Computed values

We ran TASK on Zr2CS MAX phase and found that its density of states within about 0.2 eV of the Fermi level is 0.202 states/eV per atom.
We ran SCAN+rVV10 on the yttrium silicide YSi2 (space group P6/mmm, #191) (under uniaxial strain of +3.6% in the [1-100] direction) (remark: doubtful) and found that its energy relative to the unstrained cell is -10.48 meV/atom.